Formula & Symmetry & System & Functional & Remark & Result \\
\hline
4H-SiC & P63mc & Os on Si's site, 4H polytype, charge +1, spin 1/2, on the quasi-cubic site of Si, about Cs symmetry, nucleus: Si with 4 C at 1.87 to 1.91 Å, 3.11 Å from the atom with the most spin, mean of 4 alike & r²SCAN on HSE06 geometries & - & atomic spin population (Voronoi partitioning) 0.019 electrons \\
CH* + OH* formation from CHOH* on the (210) plane of HfSi with a terminating Si layer (unit cell edges b < c < a) & - & - & rev-vdW-DF2 & - & length of the breaking C-O bond in the transition state 1.85 Å; absolute value of the transition-state imaginary frequency, frozen slab 394 cm-1; total net Bader charge of the adsorbed species in the TS geometry -1.40 e; ZPE correction to E_a,fwd -0.06 eV \\
ZrF4* ⟶ ZrF3* + F* on the Si-terminated ZrSi2(021) surface (c < a < b) & - & - & harmonic transition-state theory on optB88-vdW//rev-vdW-DF2 & the same calculation in rev-vdW-DF2 missed its lab check on barriers; an earlier saddle may be higher; only an estimate, as no saddle converged & log10 of the rate constant of the forward reaction in s⁻¹ at 200 °C 8.7; log10 of the rate constant of the forward reaction in s⁻¹ at 300 °C 9.7; log10 of the rate constant of the forward reaction in s⁻¹ at 400 °C 10.3; log10(k_rev/s⁻¹) at 300 °C, per site at unit coverages 8.2; log10 of the reaction probability per gas-surface collision at 300 °C 0.0 \\
a-GaZnO (Ga:Zn = 5:1) & - & O atom (bonded to 2 Ga and 1 Zn; 3.08 Å from the defect) at interstitial H (charge -1; as H on metal; nearest metals Ga at 1.5 Å, Ga at 2.4 Å, Ga at 2.6 Å, Ga at 3.0 Å and Ga at 3.1 Å) & r²SCAN & such values missed their lab check; a learned potential made the glass; usually not the lowest form at this charge & NQCC C_Q for ¹⁷O 5.71 MHz; EFG asymmetry parameter η 0.20 \\
amorphous In-Ga-Zn oxide (In:Ga:Zn = 4:1:1) & - & O atom (bonded to 2 In and 1 Ga; 2.73 Å from the defect) at an O vacancy holding one H (charge -1; as H on metal; the missing O was bonded to 3 In and 1 Zn; nearest metals In at 1.9 Å, Zn at 2.2 Å, In at 2.3 Å, In at 2.5 Å and Ga at 3.2 Å) & r²SCAN & such values missed their lab check; a learned potential made the glass; it may ionize in a larger cell; metals trap two of the electrons, and in HSE06 such forms are almost never as stable as charge +1 & NQCC C_Q for ¹⁷O 4.00 MHz; EFG asymmetry parameter η 0.35 \\
Ge(110) surface with each topmost Ge atom bonded to one F atom & - & etch step (*Ge)GeF3 + HF(g) → *GeH + GeF4(g) (HF breaking the last Ge-Ge back bond; once the site has reacted with 2 F2), periodic slab with a lateral area of 1.36 nm² & r²SCAN+rVV10 & - & zero-point contribution to the activation barrier measured from the adsorbed reactant -0.12 eV; ZPE correction to E_TS (referenced to the separated reactants) -0.06 eV; zero-point energy correction to the adsorption energy prior to reaction 0.06 eV \\
wurtzite-type AlN with calcium substituted on 16.7% and hafnium on 16.7% of the cation sites & - & (0001) epitaxial film, -1% biaxial strain, alloy modeled by one Al32Ca8Hf8N48 SQS, polarization reversal of 48 formula units along the lowest path found without constraints & r²SCAN+rVV10 & not checked against measurements & ferroelectric switching energy barrier 42.3 meV per formula unit \\
(0001) face of wurtzite-structure ZnO after hydroxylation, carrying 5.6 OH bridges per nm² & - & F atom (bonded to Cl) of intact adsorbed ClF3, coverage 0.92 × 10¹⁴ cm⁻² & PBEsol ΔSCF on r²SCAN+rVV10 geometries & not checked against measurements; the slab has an unscreened polarization field; partly dissociated, with a bond stretched by over 18%; at best metastable, as a reacted form is lower; a bond of the surface opens; less sure, as electrons probably drifted into a level that the hole pulls down & ΔBE(F 1s) vs. F bonded to Cl at 1.71 Å in ClF3(g) -4.18 eV \\
alpha-alumina & R-3c, rhombohedral & Ru(Al) center, charge -2, spin 1/2, about C1 symmetry, nucleus: O with 3 Al at 1.79 to 1.95 Å and 1 Ru at 2.14 Å, 2.14 Å from the atom with the most spin, mean of 2 alike & DD-PBE0 on HSE06 geometries & this charge is never the stable one & ¹⁷O Fermi contact term -8.09 MHz; anisotropic ¹⁷O hyperfine coupling constant b (A∥ = a + 2b) -1.56 MHz; oxygen-17 quadrupole coupling constant (QCC) 2.34 MHz; atomic spin population (Voronoi partitioning) 0.005 electrons \\
clean Ta(110) single-crystal surface & - & ordered monolayer of the phosphonic acid C6H2F5O3P (R-PO(OH)2 → RPO3H* + ½ H2, R = pentafluorophenyl) & rev-vdW-DF2 & this kind of calculation missed its lab check & grafting density giving the lowest per-molecule energy (of 3.26, 3.72 and 4.35) 3.26 molecules/nm² \\
a-InGaO (In:Ga = 3:1) & - & H atom (neighbours Ga at 1.65 Å (which has 4 O), In at 1.81 Å (5 O); nearest O at 2.44 and 2.47 Å; H at 2.08 Å) at an O vacancy holding two H (charge 0; as two H on metals; the missing O was bonded to 3 In and 1 Ga; nearest metals Ga at 2.1 Å, In at 2.2 Å, In at 2.2 Å, In at 2.3 Å and In at 3.6 Å) & HSE06 on r²SCAN geometries & such values missed their lab check, which had only other elements; a learned potential made the glass & ²H quadrupole coupling C_Q (eQV_zz/h) 0.084 MHz; EFG asymmetry parameter η 0.30 \\
a Ge vacancy near the interface of GeO2 on Ge(001) & - & 5.1 Å into the Ge from interface 1, at a site bonded to 4 Ge & HSE & one site in one model; shallow levels aren't counted & thermodynamically stable charge state with the Fermi level at the Ge valence band maximum 0.00 e; charge state of lowest formation energy at the Ge conduction band minimum -2 e \\
N_i near the a-HfO2/a-In3GaZn2O8 interface & - & 0.6 Å into the amorphous In3GaZn2O8 from interface 2, bonded to 2 O at charge +3, bonded to 2 Hf + 1 In + 1 O at charge -1 & HSE & one site in one model & M_tot (spin) for charge state +2 1 μ_B; d_min of the N atom (bond to O, q = +2) 1.312 Å; net atomic charge on the N atom from IAO population analysis, charge state +2 0.01 e; Hirshfeld spin on the main spin-bearing atom, N, q = +2 0.43 μ_B \\
TiO2(101) (anatase, clean surface) & - & C atom (bonded to H, N and C; one of 2 alike) of intact adsorbed pyrrole, coverage 0.86 × 10¹⁴ cm⁻² & r²SCAN on r²SCAN+rVV10 geometries & - & ground-state Bader charge of C 0.37 e; Q_Bader of C (final state, incl. core-hole charge) -0.78 e; core-hole-induced increase in the adsorbate's Bader electron count (overestimates CT) 0.13; full span of initial-state C 1s XPS shifts within the set of like atoms (highest − lowest) 0.08 eV \\
(10-10) LaCl3 surface & - & ligand transfer Cl* + Hacac → acac* + HCl, which hands acac to a top La atom (originally bonded to 8 Cl), lateral cell area of 1.96 nm² & transition-state theory on RPBE//r²SCAN+rVV10 & r2SCAN+rVV10 missed its lab check on barriers; a lower path may exist & log10 of the rate in s⁻¹ at which a free site reacts over the barrier with the gas at 1 Torr, 250 °C -4.4; log10 of the rate in s⁻¹ at which a free site reacts over the barrier with the gas at 1 Torr, 350 °C -3.6 \\
aqueous cleavage of the Si-O bond of Si(OSiH3)2(O⁻)-OSiH3 (a cluster model of SiO2 in an alkali) by H3PO4 & - & plus 3 explicit H2O, etchant conc. 1 M, proceeding associatively & ωB97M-V/C-PCM//B3LYP-D4 & this method missed its lab check & free energy of activation ΔG_act (25 °C, max. rise from reactants or any prior minimum) 50.0 kJ mol⁻¹; log10(k_Eyring/s⁻¹) per bond at 25 °C with 1 mol/L etchant 4.0 \\
HfZrO4 & Pc & Sr on Hf's site next to W on Hf's site, an ordered alloy, in its lowest form at each charge & HSE & the supercell may bias an open shell's anisotropy; not checked against measurements & lowest of the three principal elastic dipole components, charge -1, Fermi level pinned to the VBM (positive = lattice dilation) 8.9 eV; intermediate principal value of the force dipole tensor (elastic dipole, positive for dilation of the crystal) in the -1 charge state, E_F at the valence band top 13.7 eV; maximum eigenvalue of the elastic dipole tensor P_ij for q = -1 and E_F = E_VBM (positive = expansive) 18.3 eV \\
bixbyite In2O3 & Ia-3 & Os on In's site, on the In site with 6 O neighbours at a mean 2.18 Å, net spin 3 μB at charge +2 and 2 μB at charge +1 & HISS & - & total mass-weighted distortion ΔQ (+2/+1) 1.61 amu^½ Å; maximum ionic displacement between the +2 and +1 charge states 0.11 Å \\
N-vacancy defect near the interface between Si2N2O and Si(001) & - & depth 0.2 Å in Si (interface 1), site coordinated by 3 Si & HSE & one site in one model; the defect moves or rebonds away from this site; this method missed its lab check & energy of the +1/0 charge transition level above the valence-band maximum of silicon 0.65 eV; (+1/0) charge transition level below the CBM of Si 0.47 eV; E_t − E_v (+1/0), a-Si2N2O 2.16 eV; trap depth below the conduction band of amorphous Si2N2O, +1/0 transition 2.85 eV \\
Cl/Pd(111) with 5.1 Cl atoms nm⁻² adsorbed on the originally clean surface & - & reaction HCl(g) → Cl(surface) + 1/2 H2(g), lateral cell area of 0.79 nm² & RPBE//r²SCAN+rVV10 & r2SCAN+rVV10 missed its lab check; its electronic state is in doubt; r2SCAN+rVV10's magnetism here may be an artefact & average ΔE of reaction over the coverage range from zero to the present coverage -0.33 eV \\
Si40C44H60 model of a-SiC:H at 42 at% H & - & reaction Si-C + HBr → Si-Br + H-C of one molecule with one Si-C bond, one 1.89 Å bond taken as a low-product site, its attacked Si bound to 4 C and its leaving C bound to 1 H and 3 Si at 84°, 113° and 116° to the bond & r²SCAN+rVV10 & the glass is a bond-switching model & ZPE(pre-reaction complex) − ZPE(free molecule) − ZPE(empty glass) 0.05 eV; transition-state ΔZPE with respect to the free molecule and the bare glass -0.04 eV; ZPE correction to ΔE_rxn (relative to the separated gas molecule and glass) 0.16 eV \\
CH3CHOH adsorbed on Mo(110) precovered with 2.9 (CH3)3CN per nm² & - & 1.75 nm² cell & rev-vdW-DF2 & this method missed its lab check on clean surfaces; the clean surface's cell may differ in width & coverage-induced change in adsorption energy from the clean surface (positive if weaker) 0.37 eV \\
hydroxylated β-Ga2O3(010), with 5.8 terminal OH and 5.8 bridging OH per nm² & - & surface Ga atom (bonded to 5 O, and to O of the adsorbate; 1.8 Å below the adsorbate-free surface's top heavy atom) beside intact adsorbed HCOOH, coverage 0.73 per nm² & HSE06 ΔSCF on r²SCAN+rVV10 geometries & its lab check passed, but had no case like this; partly dissociated, with a bond stretched by over 18%; at best metastable, as a reacted form is lower & Ga 2p3/2 binding energy shift relative to the substrate peak 0.20 eV \\
Pb-doped InGaZnO4 (R3m, 11.1% of Zn sites substituted, 1.4×10²¹ cm⁻³) & - & Ga/Zn layer-ordered crystal, periodic neutral dopants, pristine r2SCAN cell, no SOC & r²SCAN & not checked against measurements & folding-corrected conduction band slope dE/dk relative to the undoped band's, at the energy one electron per dopant would fill up to 0.91; conduction-band unfolding weight at the nominal Fermi energy for one electron per impurity 82 %; proportion of conduction-band wavefunction weight on Pb sites at E_F assuming one electron per dopant 3.0 %; contribution of the replaced host atom to the conduction band before doping, at the Fermi level for one electron per dopant 0.8 % \\
TiN(111), with a full layer of NH in the places of the next N & - & O atom (in HO2; bonded to O, and to Ti of the surface) of reacted O3 (split into HO2 (with H from the slab, on Ti) and O (on Ti)), coverage 1.08 per nm² & RPBE ΔSCF on r²SCAN+rVV10 geometries & its lab check passed, but had no case like this; an idealized termination; other products may be lower & O 1s BE (vs. E_F, one-point calibration to experiment) 530.85 eV \\
silyl-transfer reaction MoF5 + SiH2Cl2 → Mo(SiHCl2)F4 + HF in the gas phase & - & - & ωB97X-D3(BJ) & - & S(products) − S(reactants) at 298 K and 1 bar -15.4 J/(mol K); ΣZPE(products) − ΣZPE(reactants) -1.1 kJ mol⁻¹ \\
Si0.5Ge0.5(100)-(2×1) slab whose dimer atoms each carry one Cl & - & Al atom (in CH3AlCl; bonded to C and Cl, and to 2 Cl of the surface) of reacted AlMe2Cl (split into CH3AlCl2 (with Cl from the slab, on Cl) and CH3 (on Si)), coverage 0.82 × 10¹⁴ cm⁻² & r²SCAN+rVV10 & one random arrangement of the alloy; other products may be lower & Al-C bond distance 1.93 Å; Al-Cl bond distance 2.12 Å; shortest Al(adsorbate)–Cl(surface) bond length 2.17 Å; maximum bond length r_max(Al–Cl_surf) 2.37 Å; height z (z = 0 at the top heavy atom of the adsorbate-free surface) 1.3 Å \\
single Nb atom on freestanding monolayer 1H-WSe2 with one W and three adjacent Se atoms removed from the upper face & - & landing site when arriving from above & r²SCAN+rVV10 & this method missed its lab check & vertical displacement from the sheet midplane, upward positive -0.16 Å \\
clean Ir(111) single-crystal surface & - & ordered monolayer of the sulfonic acid C18H38O3S (R-SO3H → RSO3* + ½ H2, R = octadecyl), areal density 3.93 nm⁻², 1-molecule supercell & r²SCAN+rVV10 on rev-vdW-DF2 geometries & not checked against measurements; a thicker slab probably binds a little more strongly & SAM formation energy per molecule vs the unfunctionalized surface and gas-phase precursor (negative if exothermic) -2.67 eV \\
reaction Al(CH3)* → Al* + CH3* on Al-terminated NiAl(100) & - & - & r²SCAN+rVV10//rev-vdW-DF2 & this method puts whole depositions too far uphill & ΔE_rxn (species adsorbed separately) -0.27 eV \\
a-InZnO (In:Zn = 5:1) & - & In atom (bonded to 5 O; 2.91 Å from the defect) at interstitial H (charge -1; as H on metal; nearest metals In at 1.9 Å, In at 2.0 Å, In at 2.9 Å, In at 3.1 Å and In at 3.3 Å) & r²SCAN & such values missed their lab check, which had only other elements; a learned potential made the glass; usually not the lowest form at this charge; includes a lasting rearrangement of the glass; the sign means little, as η is near 1 & ¹¹⁵In quadrupolar coupling constant C_Q -176 MHz; EFG asymmetry parameter η 0.99 \\
solution-phase oxidation by HO2⁻ of the Ge–Si linkage in Ge(SiH3)(OH)2–SiH3 (a cluster mimicking SiGe, with water as solvent) & - & with 2 extra water molecules treated explicitly, 1 mol L⁻¹ etchant, oxidation via a multistep mechanism & ωB97M-V/SMD//B3LYP-D4 & this method missed its lab check; ωB97M-V's barriers for Ge and SiGe are far above those from measured etch rates & gas-phase electronic contribution to ΔG‡ at 25 °C 70.9 kJ mol⁻¹; solvation part of ΔG_act (continuum model, T = 25 °C) -2.8 kJ mol⁻¹; vibrational zero-point term in the activation Gibbs energy at T = 25 °C -7.8 kJ mol⁻¹; thermal enthalpy contribution to the Gibbs free energy of activation at 25 °C 2.3 kJ mol⁻¹; activation entropy term −TΔS‡ at 25 °C -3.7 kJ mol⁻¹ \\